Calculated properties

When Mg segregated at the Σ5 (310)[001] symmetric tilt grain boundary in fcc Cu (solute swapped for a Cu atom 2.1 Å from the plane of the boundary, one per 0.81 nm² of boundary area) is calculated with DFT (r2SCAN) (remark: this method missed its lab check), the segregation energy from substitutional solution in bulk copper (negative when the solute is bound) is -0.16 eV.